r2SCAN+rVV10 predicts that hexagonal WN(10-10) on top of trigonal La$_2$O$_3$(0001) (remark: this method failed a lab check: work of separation) has a W$_{sep}$ of 1.05 J/m^2.
HSE06 gives K as an interstitial at the interface of SiO2 on Si(001), rough model (1.69×10¹⁴ per cm²) (remark: a nearly equal site gives another shift; a lone dopant may differ; an idealized interface; this method failed its lab check) an E(impurity at interface) − E(impurity in bulk Si) of -4.59 eV.
r2SCAN gives the a-Sr$_{0.6}$Zr$_{0.4}$O$_{1.02}$N$_{0.25}$–GaN interface (remark: a learned potential made the glass) an insulator mass density ρ of 4.502 g/cc and an electronic contribution to the insulator's dielectric constant of 3.883.
r2SCAN with HSE06 band edges predicts that crystalline W$_3$NbC$_4$ deposited on a-ZrO$_2$, interfacial oxygen 4.5 nm⁻² (remark: a learned potential made the glass; doubtful) has a Schottky barrier height for holes of 3.805 eV.